Calculated properties

Compound & Space group & Theory & Remark & Energy of mixing from TaIr2 and NbIr2 in the C2/m structure [meV/atom] \\
\hline
TaNbIr4 & P1, no. 1 & OFR2 & doubtful: it includes the strain energy of another functional's geometry & 0.222 \\